{"compound": "hexagonal La₂O₃(0001), initially bare, with 3.3 O per nm² each replaced by 2 Br", "system": "in-plane supercell area: 1.20 nm2", "method": "r2SCAN+rVV10", "remark": "a rebuilt layer, which a real surface needn't reach; from a provisional projection", "mean Br-La ICOHP for added Br bonded to 3 La [eV]": -2.36, "average covalent bond order ICOBI between Br and La for newly added Br bonded to 3 La": 0.40}